YSeCl (space group Pmmn) / HSE06+D3 / computed band gap 3.3 eV
Ca2ScBiO6 (space group R-3) / DD-RSH-CAM / computed band gap 5.0 eV
monoclinic K2Na2ZrS3Se (space group Cm, no. 8) / HSE06 hybrid DFT / computed band gap 3.9 eV
orthorhombic Ru3CdAl4 (space group Pmmm, no. 47) / HSEsol / computed band gap 0.0 eV
Na2SnZrTe4 (space group P2/m) / optB86b-vdW / computed band gap 0.0 eV
cubic TiAgCu4 (space group F-43m, no. 216) / PBEsol+DMFT / computed band gap 0.0 eV
tetragonal CrNi2Pd (space group P4/mmm, no. 123) / optB88-vdW / computed band gap 0.0 eV
orthorhombic Mn3Ga2Al (space group Cmmm, no. 65), [010], [001] shear strain component = +4.5% / r²SCAN+rVV10 / computed band gap 0.0 eV
InAlN2 (space group Pmc21), -1.6% biaxial strain in the (010) plane / HSE06 hybrid DFT / computed band gap 2.6 eV; vs experiment: Al0.5In0.5N (alloy, wurtzite, P63mc): optical gap 2.56 eV (film, sputtered on sapphire, degenerate n-type 10^20-10^21 cm-3, Burstein-Moss shifted)
tetragonal Y2MgAl (space group P4/mmm, no. 123) / HSE06 hybrid DFT / computed band gap 0.0 eV
trigonal Sr2CaS3 (space group P-3m1, no. 164) / HSE06 hybrid DFT / computed band gap 3.4 eV
cubic Nb6InSn (space group Pm-3, no. 200), [001] axis strained by +2%, remaining dimensions unchanged / HSE06 hybrid DFT / computed band gap 0.0 eV
Mg3Hf4Zr2 (space group P-1), at 4 GPa / HSE06 hybrid DFT / computed band gap 0.0 eV
ScOBr (space group Pmmn) / rVV10 / computed band gap 3.2 eV
orthorhombic MgYNO (space group Pmc2_1, no. 26), in the unit cell of MgLaNO / vdW-DF3-opt2 / computed band gap 1.5 eV
YLu2ScO6 (space group P1) / GGA-PBEsol / computed band gap 4.3 eV